DFT results

B3LYP-D4/C-PCM run on transition state 2 of the aqueous-phase Sn(OH)₃-OSn(OH)₃ + H₂SO₄ reaction (Sn–O scission, cluster model of SnO₂), 3 further explicit waters, etchant at 1 mol/L, its parts already together, a path on which the metal first binds the new group; at this point: H transfer finished: interatomic distance r(Sn-O) for the bond to the departing group = 2.417 Å, modulus of the imaginary frequency ωi = 711 cm^-1
B3LYP-D4/C-PCM run on first intermediate in the aqueous cleavage of the Sn-O bond of Sn(CH3)(OH)2-OSn(OH)2CH3 (a cluster model of a tin-oxo resist) by HO2⁻ (keeping its O-O bond), 3 further explicit waters, etchant at 1 mol/L, a path on which the metal first binds the new group; at this point: with the bond whole and a new group other than water on the metal finished: interatomic distance r(Sn-O) for the bond to the departing group = 1.991 Å
B3LYP-D4/C-PCM run on third transition state in the aqueous cleavage of the Sn-O bond of Sn(OH)3-OSn(OH)3 (a cluster model of SnO2) by NH2OH (by its O), 3 further explicit waters, etchant at 1 mol/L, a path on which the metal first binds the new group; at this point: 2 H transfers finished: interatomic distance r(Sn-O) for the bond to the departing group = 2.411 Å, modulus of the imaginary frequency ωi = 683 cm^-1
B3LYP-D4/C-PCM run on fourth intermediate in the aqueous cleavage of the Sn-O bond of Sn(CH3)(OH)2-OSn(OH)2CH3 (a cluster model of a tin-oxo resist) by two HF, 3 further explicit waters, etchant at 1 mol/L, its parts already together, a path on which the metal first binds the new group; at this point: with the bond whole and a new group other than water on the metal finished: interatomic distance r(Sn-O) for the bond to the departing group = 2.076 Å
B3LYP-D4/C-PCM run on second transition state in the aqueous cleavage of the Sn-O bond of Sn(OH)3-OGa(OH)2(H2O) (a cluster model of an oxide of In, Ga, Zn or Sn, such as IGZO or ITO) by HF2⁻, 3 further explicit waters, etchant at 1 mol/L, a path on which the metal first binds the new group; at this point: Sn-O breaks finished: interatomic distance r(Sn-O) for the bond to the departing group = 3.071 Å, modulus of the imaginary frequency ωi = 91 cm^-1
B3LYP-D4/C-PCM run on third transition state in the aqueous cleavage of the Sn-O bond of Sn(OH)3-OSi(OH)3 (a cluster model of a silicate of Sn) by H3PO4, 3 further explicit waters, etchant at 1 mol/L, a path on which the metal first binds the new group; at this point: Sn-O breaks (remark: the vibrations don't confirm a saddle) finished: interatomic distance r(Sn-O) for the bond to the departing group = 3.149 Å, modulus of the imaginary frequency ωi = 25 cm^-1
B3LYP-D4/C-PCM run on intermediate in the aqueous cleavage of the Sn-O bond of Sn(OH)3-OIn(OH)2(H2O) (a cluster model of an oxide of In, Ga, Zn or Sn, such as IGZO or ITO) by F⁻, 3 further explicit waters, etchant at 1 mol/L, a path on which the metal first binds the new group; at this point: with the bond whole and a new group other than water on the metal finished: interatomic distance r(Sn-O) for the bond to the departing group = 2.128 Å, new Sn–F bond length = 2.030 Å, angle θ between the newly formed bond and the bond to the leaving group (LG) = 175 degrees
B3LYP-D4/C-PCM run on third transition state in the aqueous cleavage of the Sn-O bond of Sn(OH)3-OGa(OH)2(H2O) (a cluster model of an oxide of In, Ga, Zn or Sn, such as IGZO or ITO) by H2O2 (keeping its O-O bond), 3 further explicit waters, etchant at 1 mol/L, a path on which the metal first binds the new group; at this point: 2 H transfers finished: interatomic distance r(Sn-O) for the bond to the departing group = 2.420 Å, modulus of the imaginary frequency ωi = 655 cm^-1
B3LYP-D4/C-PCM run on second transition state in the aqueous cleavage of the Sn-O bond of Sn(OH)3-OSn(OH)3 (a cluster model of SnO2) by acetic acid, 3 further explicit waters, etchant at 1 mol/L, a path on which the metal first binds the new group; at this point: Sn-O forms and Sn-O breaks finished: interatomic distance r(Sn-O) for the bond to the departing group = 2.880 Å, modulus of the imaginary frequency ωi = 104 cm^-1, length of the forming Sn–O bond = 2.257 Å, angle between the forming bond and the leaving-group bond = 152 degrees
B3LYP-D4/C-PCM run on third intermediate in the aqueous cleavage of the Sn-O bond of Sn(OH)3-OGa(OH)2(H2O) (a cluster model of an oxide of In, Ga, Zn or Sn, such as IGZO or ITO) by H3PO4, 3 further explicit waters, etchant at 1 mol/L, a path on which the metal first binds the new group; at this point: with the bond whole and a new group other than water on the metal finished: interatomic distance r(Sn-O) for the bond to the departing group = 2.178 Å
B3LYP-D4/C-PCM run on first transition state in the aqueous cleavage of the Sn-O bond of Sn(OH)3-OSn(OH)3 (a cluster model of SnO2) by HO2⁻ (keeping its O-O bond), 3 further explicit waters, etchant at 1 mol/L, a path on which the metal first binds the new group; at this point: Sn-O forms finished: interatomic distance r(Sn-O) for the bond to the departing group = 2.172 Å, modulus of the imaginary frequency ωi = 58 cm^-1, length of the forming Sn–O bond = 3.174 Å, angle between the forming bond and the leaving-group bond = 87 degrees
B3LYP-D4/C-PCM run on second transition state in the aqueous cleavage of the Sn-O bond of Sn(OH)3-OZn(OH)(H2O)2 (a cluster model of an oxide of In, Ga, Zn or Sn, such as IGZO or ITO) by F⁻, 3 further explicit waters, etchant at 1 mol/L, a path on which the metal first binds the new group; at this point: Sn-O breaks finished: interatomic distance r(Sn-O) for the bond to the departing group = 3.110 Å, modulus of the imaginary frequency ωi = 100 cm^-1
B3LYP-D4/C-PCM run on second intermediate in the aqueous cleavage of the Sn-O bond of Sn(CH3)(OH)2-OSn(OH)2CH3 (a cluster model of a tin-oxo resist) by H2PO4⁻, 3 further explicit waters, etchant at 1 mol/L, a path on which the metal first binds the new group; at this point: with the bond whole and a new group other than water on the metal finished: interatomic distance r(Sn-O) for the bond to the departing group = 2.096 Å
B3LYP-D4/C-PCM run on second intermediate in the aqueous cleavage of the Sn-O bond of Sn(CH3)(OH)2-OSn(OH)2CH3 (a cluster model of a tin-oxo resist) by HF2⁻, 3 further explicit waters, etchant at 1 mol/L, a path on which the metal first binds the new group; at this point: with the bond whole and a new group other than water on the metal finished: interatomic distance r(Sn-O) for the bond to the departing group = 1.980 Å
B3LYP-D4/C-PCM run on third transition state in the aqueous cleavage of the Sn-O bond of Sn(OH)3-OSn(OH)3 (a cluster model of SnO2) by two HF, 3 further explicit waters, etchant at 1 mol/L, its parts already together, a path on which the metal first binds the new group; at this point: Sn-O breaks finished: interatomic distance r(Sn-O) for the bond to the departing group = 3.162 Å, modulus of the imaginary frequency ωi = 78 cm^-1
B3LYP-D4/C-PCM run on second transition state in the aqueous cleavage of the Sn-O bond of Sn(CH3)(OH)2-OSn(OH)2CH3 (a cluster model of a tin-oxo resist) by F⁻, 3 further explicit waters, etchant at 1 mol/L, a path on which the metal first binds the new group; at this point: Sn-O breaks finished: interatomic distance r(Sn-O) for the bond to the departing group = 3.134 Å, modulus of the imaginary frequency ωi = 63 cm^-1
B3LYP-D4/C-PCM run on second transition state in the aqueous cleavage of the Sn-O bond of Sn(OH)3-OGa(OH)2(H2O) (a cluster model of an oxide of In, Ga, Zn or Sn, such as IGZO or ITO) by HF, 3 further explicit waters, etchant at 1 mol/L, a path on which the metal first binds the new group; at this point: Sn-O breaks finished: interatomic distance r(Sn-O) for the bond to the departing group = 3.049 Å, modulus of the imaginary frequency ωi = 99 cm^-1
B3LYP-D4/C-PCM run on intermediate in the aqueous cleavage of the Sn-O bond of Sn(OH)3-OGa(OH)2(H2O) (a cluster model of an oxide of In, Ga, Zn or Sn, such as IGZO or ITO) by HF, 3 further explicit waters, etchant at 1 mol/L, a path on which the metal first binds the new group; at this point: with the bond whole and a new group other than water on the metal finished: interatomic distance r(Sn-O) for the bond to the departing group = 2.154 Å, new Sn–F bond length = 2.019 Å, angle θ between the newly formed bond and the bond to the leaving group (LG) = 172 degrees
B3LYP-D4/C-PCM run on intermediate minimum on the reaction profile for Sn–O scission by H₂PO₄⁻ in the water-solvated SnO₂ model cluster Sn(OH)₃-OSn(OH)₃, 3 further explicit waters, etchant at 1 mol/L, a path on which the metal first binds the new group; at this point: with the bond whole and a new group other than water on the metal finished: interatomic distance r(Sn-O) for the bond to the departing group = 2.170 Å
B3LYP-D4/C-PCM run on the first intermediate in the aqueous cleavage of the Sn-O bond of Sn(OH)3-OSn(OH)2CH3 (a cluster model of a tin-oxo resist) by HF, 3 further explicit waters, etchant at 1 mol/L, a path on which the metal first binds the new group; at this point: with the bond whole and a new group other than water on the metal finished: interatomic distance r(Sn-O) for the bond to the departing group = 2.031 Å, new Sn–F bond length = 2.028 Å, angle θ between the newly formed bond and the bond to the leaving group (LG) = 91 degrees
B3LYP-D4/C-PCM run on second transition state in the aqueous cleavage of the Sn-O bond of Sn(OH)3-OZn(OH)(H2O)2 (a cluster model of an oxide of In, Ga, Zn or Sn, such as IGZO or ITO) by H2O2 (keeping its O-O bond), 3 further explicit waters, etchant at 1 mol/L, a path on which the metal first binds the new group; at this point: 2 H transfers finished: interatomic distance r(Sn-O) for the bond to the departing group = 2.313 Å, modulus of the imaginary frequency ωi = 583 cm^-1
B3LYP-D4/C-PCM run on SnO₂ model cluster Sn(OH)₃-OSn(OH)₃ at the first transition state of its tin–oxygen bond cleavage by HBr in aqueous medium, 3 further explicit waters, etchant at 1 mol/L, its parts already together, a path on which the metal first binds the new group; at this point: Sn-Br forms and H transfer finished: interatomic distance r(Sn-O) for the bond to the departing group = 2.176 Å, modulus of the imaginary frequency ωi = 51 cm^-1, length of the forming Sn–Br bond = 3.524 Å, angle between the forming bond and the leaving-group bond = 68 degrees
B3LYP-D4/C-PCM run on second transition state in the aqueous cleavage of the Sn-O bond of Sn(CH3)(OH)2-OSn(OH)2CH3 (a cluster model of a tin-oxo resist) by H3PO4, 3 further explicit waters, etchant at 1 mol/L, a path on which the metal first binds the new group; at this point: 3 H transfers finished: interatomic distance r(Sn-O) for the bond to the departing group = 1.989 Å, modulus of the imaginary frequency ωi = 645 cm^-1
ωB97X-D3(BJ) run on gaseous Sn(O)H⁺, singlet, rearranged, cation of: hydridooxotin finished: R_Sn–O = 1.860 Å, R_Sn–H = 2.821 Å, H–Sn–O angle = 1 degrees